Calculated properties

According to PBEsol, TiPt7Si5Ge3 in Pm (+1.5% uniaxial strain along [100]) has a density of electronic states g(E) within roughly 0.4 eV on either side of the Fermi level of 0.410 states/eV per atom, an energy relative to the unstrained structure of 1.350 meV per atom and a σ (uniaxial, tension positive) of 1.919 GPa. According to PBE, Sc₂CoZn₄Pb₄ in Pmm2, orthorhombic has a density of electronic states g(E) within roughly 0.4 eV on either side of the Fermi level of 0.519 states/eV per atom. At the PBE+D3(BJ) level, BaPb3 in R-3m (-1% uniaxial strain along [0001]) shows a density of electronic states g(E) within roughly 0.4 eV on either side of the Fermi level of 0.478 states/eV per atom, an energy relative to the unstrained structure of 0.574 meV per atom and a σ (uniaxial, tension positive) of -0.576 GPa. At the PBE level, Ni4GeSi3 in Pmc21 shows a density of electronic states g(E) within roughly 0.4 eV on either side of the Fermi level of 0.278 states/eV per atom.